crystal; symmetry; system; method; remark; result; experiment
orthorhombic Ga₅InP₆; Pmm2; +1.5% shear strain between [100] and [010]; GFN1-xTB (tight binding); -; "energy difference ΔE with respect to the unstrained lattice 0.412 meV per atom; shear stress τ 0.388 GPa"; -
trigonal VTi₃Se₃Te₅; P3m1; -; r²SCAN+rVV10; -; "unit-cell parameter a 3.626 Å; c-axis lattice parameter 26.98 Å; mass density 5.782 g/cc; nearest-neighbor distance averaged over all atoms 2.663 Å"; -
NaLaTi2O6; P4/mmm; +0.8% uniaxial strain along [110]; HSEsol; -; theoretical E_gap 3.35 eV; -
tetragonal Bi₂NiCoZr₂; P4̄m2; -; PBEsol; -; incompressibility 126 GPa; -
cubic HgIr₇; Fm3̄m; -0.5% biaxial strain in the (111) plane; MS2; -; "density of states within about 0.2 eV of the Fermi energy 0.988 states/eV per atom; energy difference ΔE with respect to the unstrained lattice 1.645 meV per atom; mean in-plane normal stress in the tension-positive convention -3.582 GPa"; -
orthorhombic NbScO₄; Cmmm; +0.8% uniaxial strain along [100]; SevenNet-l3i5 (machine-learned potential); -; "energy difference ΔE with respect to the unstrained lattice 1.022 meV per atom; uniaxial stress σ (positive in tension) 3.240 GPa"; -
orthorhombic Zn₄SeSTe₂; Aem2; -; r2SCAN; -; total energy with respect to the I4̄-ordered phase 1.070 meV per atom; -
monoclinic Cd₃MgS₄; P2₁/m; -; MACE-MPA-0 (machine-learned potential); -; atomic volume 20.1 Å³ per atom; -
monoclinic GaAlS₂; Cm; on the lattice of AlGaSe2; LDA; -; direction-averaged hole mass m_h (harmonic mean) 0.837 m_e; -
tetragonal Ga₂CuRh₄Fe; P4/mmm; -; PET-OMat-S (machine-learned potential); -; minimum optical phonon frequency ω_min at the Γ point (imaginary modes negative) 85.32 cm^-1; -
hexagonal AuBa₂LiAs₂; P6̄m2; -; r2SCAN; without LO-TO splitting; ω_max(Γ) 337 cm^-1; -
NpFe2Si2; I4/mmm; +4.5% biaxial strain in the (001) plane; PBEsol; doubtful; "unit-cell parameter a 4.082 Å; c-axis lattice parameter 8.991 Å; mass density 8.974 g/cc; minimum first-shell coordination distance d_min of Si 2.294 Å; longest Si–neighbour distance in the first coordination sphere 2.401 Å"; unstrained NpFe2Si2 (ThCr2Si2 type, I4/mmm): a = 3.87 Å
Cd4GeSiO8; P2/m; -; evGW@r²SCAN; -; theoretical E_g (direct) 2.566 eV; -
tetragonal Pt₃Sc₂Ca; P4/mmm; -1.5% uniaxial strain along [001]; r2SCAN; -; strain averaged over the two transverse directions 0.483 %; -
trigonal CuScCsF₆; P312; -; r2SCAN; -; heat of formation -3.15 eV/atom; -
tetragonal Ir₂Mo₅Ti; P4̄m2; -; vdW-DF-C09; -; density of states within about 0.2 eV of the Fermi energy 1.025 states/eV per atom; -